Formula  Symmetry  System  Functional  Remark  Pair association energy (negative favors association) [eV]
WV₂O₅N  Cm, No. 8  intermediate pair configuration  OFR2  doubtful: it includes the strain energy of another functional's geometry  0.098
Ta₈VN₉  R3m, No. 160  near pair  SevenNet-0 (machine-learned potential)  doubtful: the cell, or its vacuum, may be too small for this result  -0.138
ordered ZrTaSe₃.₅S₀.₅  P3̄m1, No. 164  intermediate pair configuration  HSE06+D3(BJ)  doubtful: it includes the strain energy of another functional's geometry  0.013
CdIn₇Se₈  Cm, No. 8  long dopant–dopant distance  PET-OMat-S+D3(BJ) (machine-learned potential)  -  0.321
Ca₆Ag₅PdAl₉  Cm, No. 8  near pair  r²SCAN  doubtful  -0.129
Ti₄In₉Hg  Pm, No. 6  intermediate pair configuration  GGA-PBEsol  doubtful: the reference from which the result counts may be unsound  0.003
Pt8ZrSn7  Pmm2  middle pair  CHGNet 0.3.0 (machine-learned potential)  -  0.036
Zr6Si2O15F  P1  close pair  HSE  doubtful  0.032
Cu₁₀In₅B₅As₂S₁₈  P1, No. 1  near pair  OFR2  doubtful: it includes the strain energy of another functional's geometry  -0.119
Hf₈AgAu₇In₈  P4̄m2, No. 115  long dopant–dopant distance  r²SCAN+SOC  doubtful: it includes the strain energy of another functional's geometry  -0.003
Cs₄In₂SeCl₉  I4/mmm, No. 139  intermediate pair configuration  HSE  doubtful: it includes the strain energy of another functional's geometry  -0.217
Ru7SSi8  P1  far pair  GGA-PBEsol  -  -0.443
ErV₈B₆  Pm, No. 6  long dopant–dopant distance  SevenNet-0 (machine-learned potential)  -  0.124
Ru₈PbB₉  R3m, No. 160  long dopant–dopant distance  HSE12+SOC  doubtful: it includes the strain energy of another functional's geometry  -0.386
Zn4AuP7  P1  close pair  r²SCAN  doubtful: the reference from which the result counts may be unsound  -0.696
Mo4MgAl19  C2  far pair  HSE03  doubtful: it includes the strain energy of another functional's geometry  0.105
Ge₆Si₉Sb  P1, No. 1  intermediate pair configuration  HSE  doubtful: it includes the strain energy of another functional's geometry  0.315
Ti₉Sc₂Al₂₅  C2, No. 5  long dopant–dopant distance  SevenNet-0 (machine-learned potential)  -  0.749
Ta4CrCo7  P2/m  far pair  r²SCAN  doubtful: it includes the strain energy of another functional's geometry  0.100
TaMo₇Ga₄C₄  Aem2, No. 39  long dopant–dopant distance  PET-OMAD-S (machine-learned potential)  -  0.015
Ca₂Ta₂₅C₂₇  R3̄m, No. 166  long dopant–dopant distance  HSE  doubtful: it includes the strain energy of another functional's geometry  -0.031
Ta₉Re₂Si₁₆  C2, No. 5  intermediate pair configuration  HSE  doubtful: it includes the strain energy of another functional's geometry  -1.121
ordered Y₂Ru₃Si₀.₅Ge₄.₅  P1̄, No. 2  near pair  AM05  doubtful: it includes the strain energy of another functional's geometry  -0.011
Fe₁₁Ni₂Co₂Pt  P1, No. 1  near pair  HSE  doubtful: it includes the strain energy of another functional's geometry  1.063